| crystal | symmetry | theory | formation energy per atom [eV per atom] |
|---|---|---|---|
| ZrTi₂C | P6₃/mmc | GGA-PBEsol | -0.50 |